{"compound": "Nb₆FeRh", "space_group": "No. 200", "method": "DFT-r2SCAN", "density of states within about 0.2 eV of the Fermi level [states/eV per atom]": 0.650, "shear modulus (Hill average) [GPa]": 87.10, "Young's modulus (Hill average) [GPa]": 229.8, "elastic constant C11 [GPa]": 402.1, "elastic constant C12 [GPa]": 116.2, "elastic constant C44 [GPa]": 61.79}
{"compound": "EuMg5Ga2", "space_group": "Immm", "method": "PBEsol+SOC", "density of states within about 0.2 eV of the Fermi level [states/eV per atom]": 0.840, "largest spin moment on one atom [μB]": 6.507, "largest orbital moment on one atom, in size [μB]": 0.366}
{"compound": "PdNiIn₂Bi", "space_group": "No. 156", "system": "+2.25% equibiaxial strain in (101̄0)", "method": "HSE12s", "density of states within about 0.2 eV of the Fermi level [states/eV per atom]": 0.363}
{"compound": "Ti₂Mo₂Ru", "space_group": "No. 139", "system": "uniaxial strain ε = +2.4% along [100]", "method": "WC", "density of states within about 0.2 eV of the Fermi level [states/eV per atom]": 0.515}